Calculated properties

We ran LDA on FeSi (P63/mmc) (started as NiAs type) and found that its enthalpy of formation is -0.53 eV atom⁻¹. When FeSi (P213) is measured, the formation enthalpy is -78 kJ/mol.
We ran PBE+U on Eu$_2$Ge$_5$N$_8$ (Pmn2$_1$) and found that its enthalpy of formation is -0.53 eV atom⁻¹.